[GGA-PBEsol] Heusler FeCo2In (Fm-3m), +1% uniaxial strain along [111]: average electron speed at the Fermi level = 5.587 10⁵ m/s, maximum site-projected spin moment = 2.796 μB, strain energy = 0.910 meV per atom, stress along the uniaxial loading direction (positive for tension) = 2.304 GPa
[GGA-PBEsol] HfRuN2 (P-6m2) (remark: doubtful): average electron speed at the Fermi level = 2.834 10⁵ m/s